First-principles data

[DFT-r2SCAN] MgO (Fm-3m), (001) face, 4.2 Å film: ionization potential (IP) = 5.52 eV; vs expt.: MgO (Fm-3m): ionisation energy 9.1 eV (UPS)
[DFT-PBE] CuBiOTe (P4/nmm), Pb_Cu, 1 in 8: ΔE_sub = 0.70 eV